Simulation summary

With PBE0-D3(BJ)/SMD//B3LYP-D4, we obtain for HF-mediated Zr–O bond scission in the ZrO2 model cluster Zr(OH)3-OZr(OH)3 in water (6 additional explicit water molecules, 1 M etchant, pathway in which the metal first binds the incoming group) (remark: this method missed its lab check; includes the metal's uptake of water; the metal may hold too few waters; forms with a further bridge, which can be much lower, were left out) a free energy of intermediate 3 with respect to the isolated reactants at 25 °C (bond not yet cleaved, metal bearing a new group other than water) of -70.3 kJ/mol and a ΔG of the product complex vs. separated reactants (25 °C) of -90.1 kJ/mol. With PBE0-D3(BJ)/SMD//B3LYP-D4, we obtain for H3PO4-mediated Sn–O bond scission in the SnO2 model cluster Sn(OH)3-OSn(OH)3 in water (no further explicit waters, etchant at 1 mol/L, a path on which the metal first binds the new group) (remark: this method missed its lab check; includes the metal's uptake of water; the metal may hold too few waters; forms with a further bridge, which can be much lower, were left out) a free energy of intermediate 3 with respect to the isolated reactants at 25 °C (bond not yet cleaved, metal bearing a new group other than water) of -32.0 kJ/mol and a ΔG of the product complex vs. separated reactants (25 °C) of -21.6 kJ/mol. With ωB97M-V/SMD//B3LYP-D4, we obtain for the aqueous cleavage of the Si-N bond of Si(OH)3-NH2 (a cluster model of silicon nitride) by OH⁻ (2 further explicit waters, etchant at 1 mol/L, associative path) (remark: this method missed its lab check) a G_rel of the 3rd intermediate (adduct, T = 25 °C, zero at isolated reactants) of -8.2 kJ/mol, a free energy of the Si–N bond-breaking transition state TS4 relative to the isolated reactants at 25 °C of -7.0 kJ/mol and a ΔG of the product complex vs. separated reactants (25 °C) of -62.5 kJ/mol. Calculations on the aqueous cleavage of the Zr-O bond of Zr(OH)F2-OZr(OH)3 (a cluster model of ZrO2) by H3PO4 (3 further explicit waters, etchant at 1 mol/L, a path on which the metal first binds the new group) with LC-ωPBE-D3(BJ)/SMD//B3LYP-D4 (remark: this method missed its lab check; includes the metal's uptake of water; the metal may hold too few waters; forms with a further bridge, which can be much lower, were left out) yield a free energy of intermediate 3 with respect to the isolated reactants at 25 °C (bond not yet cleaved, metal bearing a new group other than water) of -144.8 kJ/mol, a free energy of the Zr–O bond-breaking transition state TS4 relative to the isolated reactants at 25 °C of -97.1 kJ/mol and a ΔG of the product complex vs. separated reactants (25 °C) of -112.9 kJ/mol. Calculations on Si-N bond breaking by HF2⁻(aq) in SiCN modeled as a SiF3-N(CH3)2 cluster (3 additional explicit water molecules, 1 M etchant, associative mechanism) with r²SCAN-D4/SMD//B3LYP-D4 (remark: this method missed its lab check) yield a G_rel of the 3rd intermediate (adduct, T = 25 °C, zero at isolated reactants) of -116.0 kJ/mol, a free energy of the Si–N bond-breaking transition state TS4 relative to the isolated reactants at 25 °C of -60.2 kJ/mol and a ΔG of the product complex vs. separated reactants (25 °C) of -131.9 kJ/mol. With PBE0-D3(BJ)/SMD//B3LYP-D4, we obtain for the H3PO4-aided aqueous reaction of water with the SiO2 model cluster Si(OH)F2-OSi(OH)3 that breaks the Si–O bond (3 additional explicit water molecules, 1 M etchant, associative mechanism) (remark: this method missed its lab check) a G_rel of the 3rd intermediate (adduct, T = 25 °C, zero at isolated reactants) of 34.8 kJ/mol. Calculations on the aqueous cleavage of the Si-O bond of Si(OSiH3)F2-OSiH3 (a cluster model of SiO2) by OH⁻ (6 further explicit waters, etchant at 1 mol/L, associative path) with r²SCAN-D4/SMD//B3LYP-D4 (remark: this method missed its lab check) yield a G_rel of the 3rd intermediate (adduct, T = 25 °C, zero at isolated reactants) of 5.4 kJ/mol, a relative Gibbs energy of TS4 (hydrogen transfer, 25 °C, separated reactants taken as zero) of 7.8 kJ/mol, a Gibbs free energy of the fourth intermediate (adduct) relative to the separated reactants at 25 °C of 6.8 kJ/mol, a relative Gibbs energy of intermediate 5 (adduct, 25 °C, separated reactants = 0) of 4.6 kJ/mol and a ΔG of the product complex vs. separated reactants (25 °C) of -37.4 kJ/mol.